DFT results

HSE06+D3 gives SeOF2 in P21/m a calculated band gap Eg of 5.8 eV.